Computed values

According to DFT (r2SCAN), Pd₂Ta₅V (P-4m2) has an atomic volume of 16.8 Å3/atom.

At the PET-OMat-S (machine-learned potential) level, CuSiZr (Pnma) shows an atomic volume of 15.6 Å3/atom.

At the r²SCAN+SOC level, Al₃Hf₂Os (P6₃/mmc) shows an atomic volume of 16.6 Å3/atom.

At the DFT (r2SCAN) level, BaFeO₆RuSr (R-3m) (2 + 2 superlattice) shows an atomic volume of 12.5 Å3/atom.

At the DFT (r2SCAN) level, Al₃CuPt₂Rh₂ (Pmmm) (1 + 1 superlattice) shows an atomic volume of 13.6 Å3/atom.

According to DFT (PBEsol), AlCr₂Mn₃ (P4/mmm) has an atomic volume of 11.2 Å3/atom.

At the PET-OMat-S (machine-learned potential) level, MoNbW₆ (Pmmn) (2 + 2 superlattice) shows an atomic volume of 16.3 Å3/atom.

At the SCAN+rVV10 level, 1T-chromium ditelluride shows an atomic volume of 25.8 Å3/atom.